formula; space group; system; theory; remark; m_e* [m0]
C10H24P2O4; C2/m; -; HSE06+D3(BJ); -; 1.86
Cd3PbSeTe3; P3m1; -; LDA; -; 0.29
Si2H4O2SSe; Pc; at 1 GPa; rVV10; -; 0.84
AuCd2AlTe4; I-42m; -; AM05; -; 0.05
RbKSrCr2O8; R3m; +4.5% biaxial strain in the (0001) plane, other dimensions held; HLE16; doubtful; 5.77
Sr2Ca2Sb2S; I4/mmm; -; WC; -; 0.26
CaGa2Se2Te2; Cccm; -; AM05; -; 0.34
LaYO3; P-6m2; +1.6% biaxial strain in the (0001) plane; PBEsol; -; 0.52
Na2SrSe2; P-3m1; -; PBEsol+D3(BJ); -; 0.22
Ga2Si2O7; C2/m; -; rMGGAC; -; 0.40
C2HgN2; I-42d; +1.5% shear strain between [110] and [001]; EV93; -; 1.54
In3Al2PSb4; Cm; -; r2SCAN; -; 0.07
Sr2Sc2O5; P4/mmm; -3% uniaxial strain along [100]; LDA; -; 0.75
Ga2Te2ClBr; P-1; P-1 order with 50% unlike pairs; r2SCAN+D3(BJ); -; 0.34
bismuth oxyiodide (BiOI); -; freestanding sheet, +2.25% biaxial strain in its plane; WC; -; 0.17
CuH3NBr; P21; -; r2SCAN; -; 0.35
Cs2HI; P4/mbm; +1% biaxial strain in the (001) plane; r2SCAN; -; 0.67
wolframite indium tantalate; P2/c; -2% uniaxial strain along [100]; LAK; -; 1.13
C5FeO5; C2/c; at 6 GPa; LDA; -; 4.05
Ba2C3; Pnnm; -; HSE06; -; 0.83
Pb3CdS2Se2; R3m; -; r2SCAN; doubtful; 0.18
KLaIn2Cl6; R3; -; HSE06; -; 0.98
GaFeTa2O8; Cm; -; PBEsol; doubtful; 5.72
KBe2BO3Cl2; R32; -; PBEsol; -; 0.49
scandium(III) selenide (Sc2Se3); Fddd; +3% uniaxial strain along [001], other dimensions held; r2SCAN; doubtful; 0.48
ordered Hg0.6Zn0.4S; Cm; -; r2SCAN; -; 0.09
Ag3InP2O8; C2/m; +3% biaxial strain in the (001) plane, other dimensions held; HSE06; -; 0.43
silicon tetrabromide (SiBr4); I-43m; at 0.5 GPa; PBEsol+D3(BJ); -; 1.46
PbTaNO2; P4mm; -; r2SCAN; doubtful; 0.56
La2WO6; Pmn21; -1.5% biaxial strain in the (001) plane; r2SCAN+rVV10; -; 1.46
CdMg7S6Se2; P3m1; -; HLE16; -; 0.51
C18H10Cl2O2S2; P-1; -; mBJ; doubtful; 7.13